| crystal | system | method | remark | result |
|---|---|---|---|---|
| freestanding HfO₂ membrane with (001) faces and 6 cation layers, derived from the monoclinic P21/c polymorph | 2 × 1 lateral supercell, no passivation, Lu_Hf ×2 and V_O ×1 per 53 Å² cell, dopants in the outermost cation plane | PBEsol on r²SCAN+rVV10 geometries | not checked against measurements | energy of solution of Lu from cubic bixbyite Lu₂O₃, releasing monoclinic HfO₂ -0.104 eV per Lu; change in the vacuum level difference across the slab relative to the undoped slab (surface closer to the dopants minus surface farther away) -0.41 eV |
| substrate-free Hf₀.₅Zr₀.₅O₂ film 6 cation layers thick, cut parallel to the (101) plane of the tetragonal P42/nmc crystal | orientation indexed in a 3.6 × 3.6 × 5.2 Å cell, Hf/Zr plane-by-plane ordering, bare, Lu_Hf (2) with V_O (1) per 45 Å² cell, dopants in the middle of the film | PBEsol on r²SCAN+rVV10 geometries | not checked against measurements; the doped film is only metastable; includes a rearrangement of a face | energy of solution of Lu from cubic bixbyite Lu₂O₃, releasing monoclinic HfO₂ -0.110 eV per Lu; size of the change in the vacuum-level discontinuity caused by doping 0.37 eV |